r2SCAN on HSE06 geometries predicts that a substitutional platinum dopant next to carbon in an interstitial position in diamond cubic Si (No. 227) (charge -1, spin 1/2, about Cs symmetry, nucleus: Si with 4 Si at 2.30 to 2.36 Å, 3.36 Å from the atom with the most spin, mean of 2 alike) has a Voronoi atomic spin population ρ of 0.027 electrons.